Simulation summary

[DFT-LDA] Pt5Ni3Si4 (space group I-42m, No. 121), ordered I-42m structure with 58% unlike-atom pairs (remark: doubtful: it includes the strain energy of another functional's geometry): E − E(I-42m order, 75% unlike pairs) = 24.03 meV per atom